First-principles data

According to WC, Au2 Ni7 (space group P6̄2m) has a calculated bandgap of 0.0 eV.

At the hybrid DFT (HSE06) level, ordered MgSn₀.₇₅Ge₀.₂₅As₂ (space group P1) shows a calculated bandgap of 1.4 eV.